Formula	Space group	Case	Method	Remark	Result
o-Hf$_{0.5}$Zr$_{0.5}$O$_2$(100) on a-SiO$_2$	-	Hf atom (bonded to 7 O at 2.06 to 2.46 Å; 2.0 Å from the defect's centre; 1.4 Å into the orthorhombic Hf0.5Zr0.5O2 from the interface) at an O vacancy (charge +2; 0.3 Å into the orthorhombic Hf0.5Zr0.5O2 from the interface) in a stack	HSE06 ΔSCF	atoms' shifts narrowly missed their lab check; one small model of the interface; the alloy is an ordered stand-in; includes a wider rearrangement of the stack; atoms move off their sites; the defect has rebonded away from its first site; the frozen core made Hf's shifts 21% too large in test molecules	Hf 4f binding energy shift with respect to the same atom without the defect 0.71 eV
monoclinic HfO$_2$	-	pair made of the O self-interstitial and W substituting for Hf, charge 0, atom: Hf with 8 O at 2.05 to 2.34 Å, 2.2 Å from the defect	PBEsol ΔSCF on r2SCAN geometries	such values missed their lab check, which had only other elements; the frozen core may make Hf's shifts 10 to 20% too large	binding-energy shift of the Hf 4f photoemission peak from its position in the defect-free material 0.30 eV
a-HfO$_2$/a-SiO$_2$ stack	-	Hf atom (bonded to 5 O at 1.94 to 2.19 Å and 1 F at 2.33 Å; bonded to the added F; 1.4 Å into the amorphous HfO2 from the interface) at an O vacancy with added F (charge +1; 0.1 Å into the amorphous HfO2 from the interface) in a stack	r2SCAN ΔSCF on HSE06 geometries	atoms' shifts narrowly missed their lab check; one small model of the interface; the frozen core made Hf's shifts 21% too large in test molecules	core-level shift (CLS) of Hf 4f from its mean binding energy inside the pristine (defect-free) amorphous HfO$_2$ 0.33 eV
HfO$_2$ on indium-terminated (001) InAs	-	Hf atom (bonded to 6 O at 2.01 to 2.28 Å; 4.3 Å into the amorphous HfO2 from the interface) in a stack	HSE06 ΔSCF	atoms' shifts narrowly missed their lab check; one small model of the interface; the frozen core made Hf's shifts 21% too large in test molecules	Hf 4f core-electron binding energy shift (ΔCEBE), with the a-HfO$_2$ interior average set to zero 0.17 eV
HfZrO$_4$ (hafnium zirconium oxide)	Pc, no. 7	pair made of an O-site vacancy and F substituting for O, polar orthorhombic phase, Hf and Zr in alternate (001) planes, charge +1, on the O site with 2 Hf at 2.12 to 2.24 Å and 2 Zr at 2.15 to 2.26 Å and the O site with 2 Hf at 2.04 to 2.13 Å and 1 Zr at 2.17 Å, atom: Hf with 5 O at 2.09 to 2.15 Å and 1 F at 2.15 Å, 2.0 Å from the defect	PBEsol ΔSCF on r2SCAN geometries	such values missed their lab check, which had only other elements; the frozen core may make Hf's shifts 10 to 20% too large	binding-energy shift of the Hf 4f photoemission peak from its position in the defect-free material 0.00 eV
amorphous HfO$_2$ sandwiched between TiN(001) electrodes with 5.2 additional O atoms/nm²	-	Hf atom (bonded to 7 O at 2.04 to 2.27 Å; bonded to the added O; 3.2 Å into the amorphous HfO2 from the electrode's outer plane) at interstitial O (1.5 Å into the amorphous HfO2 from the electrode's outer plane) in a stack	PBEsol ΔSCF on r2SCAN geometries	atoms' shifts narrowly missed their lab check; one small model of the interface; the stack has a lower, rebuilt form; includes a wider rearrangement of the stack; atoms move off their sites; the shift's zero is unsure by a few tenths of an eV; the frozen core made Hf's shifts 21% too large in test molecules	Hf 4f binding energy shift with respect to the average in defect-free amorphous HfO$_2$ at 3–5.5 Å from the metal -0.29 eV; initial-state contribution to the Hf 4f core-level shift relative to the average line 3 to 5.5 Å from the metal in defect-free amorphous HfO$_2$ -0.23 eV; final-state (screening) contribution to the Hf 4f binding-energy shift with respect to the mean peak position 3–5.5 Å from the metal in amorphous HfO$_2$ without the defect -0.06 eV
HfO$_2$ on (001)-oriented Ge	-	Hf atom (bonded to 7 O at 2.06 to 2.23 Å; 5.6 Å into the amorphous HfO2 from the interface) in a stack	PBEsol ΔSCF on HSE06 geometries	atoms' shifts narrowly missed their lab check; one small model of the interface; the frozen core made Hf's shifts 21% too large in test molecules	Hf 4f core-electron binding energy shift (ΔCEBE), with the a-HfO$_2$ interior average set to zero 0.03 eV; initial-state ΔBE(Hf 4f) vs. mean line in the a-HfO$_2$ interior 0.05 eV; ΔBE(Hf 4f) from final-state screening (vs. a-HfO$_2$ interior average) -0.02 eV
a-HfO$_2$/a-Al$_2$O$_3$ stack	-	Hf atom (bonded to 8 O at 2.03 to 2.76 Å; 2.3 Å into the amorphous HfO2 from the interface) in a stack	PBEsol ΔSCF on HSE06 geometries	atoms' shifts narrowly missed their lab check; one small model of the interface; the frozen core made Hf's shifts 21% too large in test molecules	Hf 4f core-electron binding energy shift (ΔCEBE), with the a-HfO$_2$ interior average set to zero 0.38 eV; initial-state ΔBE(Hf 4f) vs. mean line in the a-HfO$_2$ interior 0.40 eV; ΔBE(Hf 4f) from final-state screening (vs. a-HfO$_2$ interior average) -0.02 eV
amorphous HfO2 on amorphous In3GaZn2O8	-	Hf atom (bonded to 5 O at 1.90 to 2.10 Å; 4.5 Å from the defect's centre; 1.6 Å into the amorphous HfO2 from the interface) at an O vacancy with added H (charge +3; 0.3 Å into the amorphous HfO2 from the interface) in a stack	HSE06 ΔSCF	atoms' shifts narrowly missed their lab check; one small model of the interface; includes a wider rearrangement of the stack; atoms move off their sites; the passivant doesn't stay bonded at the defect; the frozen core made Hf's shifts 21% too large in test molecules	Hf 4f binding energy shift with respect to the same atom without the defect 0.79 eV
monoclinic HfO2(010) between Pt(111) electrodes	-	Hf atom (bonded to 6 O at 2.00 to 2.23 Å; 3.0 Å into the monoclinic HfO2(010) from the electrode's outer plane) in a stack	r2SCAN ΔSCF	atoms' shifts narrowly missed their lab check; one small model of the interface; the shift's zero is unsure by a few tenths of an eV; the frozen core made Hf's shifts 21% too large in test molecules	Hf 4f binding energy shift relative to the average in monoclinic HfO$_2$(010) at 3 to 5.5 Å from the metal -0.32 eV